Simulation summary

Calculations on Fe5GaAl4 in P4/mmm (no spin) with r2SCAN yield a formation enthalpy of -0.01 eV atom⁻¹.
With r2SCAN, we obtain for Sr3RhZn3 in C2/m, monoclinic a density ρ of 4.91 g/cm³, a formation energy with respect to competing phases of 19 meV per atom, an energy of cohesion of 2.47 eV atom⁻¹ and a DOS at the Fermi level of 0.62 per eV per atom.
With the study of a defect (r2SCAN+rVV10, against HSE06's band edges), we obtain for Tl_Mg in Mg2CdZn2Te5 in I-4m2, tetragonal a ΔH_f of the defect at E_F = E_VBM + E_g/2 in its most favorable growth limit of 0.87 eV and a formation energy of the defect on its preferred site (Fermi level at midgap, most favourable chemical potentials) of 0.87 eV.
Calculations on Ti3CSb in Cmcm with r2SCAN yield a formation enthalpy of -0.77 eV atom⁻¹.
With r2SCAN, we obtain for BaBi2O4 in C2/c, monoclinic a cell volume per atom of 21.9 Å^3/atom.
Calculations on the (001) surface plane of Rb3Ge4 in Immm, orthorhombic with r2SCAN yield a r2SCAN molecular adsorption energy of CH4 of -0.09 eV.
With RPBE, we obtain for the (001) surface plane of Na3Sn4S8 in C2/m, monoclinic a DFT-RPBE adsorption energy E_ad of molecularly adsorbed H2O of -0.37 eV.
With r2SCAN, we obtain for CaHg3Sn in Pm-3m, cubic a modulus of elasticity in shear of 7 GPa and a Young's modulus of elasticity of 21 GPa.
With r2SCAN, we obtain for FePd2Au in P4/mmm, tetragonal a cell volume per atom of 15.1 Å^3/atom.
Calculations on the (100) surface of Sn4SbTe3 in I4/mmm with r2SCAN+rVV10 yield a vacuum work function of 4.42 eV.
With r2SCAN, we obtain for ScSeF in Cmcm, orthorhombic a formation enthalpy of -2.94 eV atom⁻¹.
With r2SCAN+U, scaled to measurement, we obtain for clinokurchatovite (CaMgB2O5) a Mn²⁺ luminescence energy from r2SCAN+U of 1.87 eV.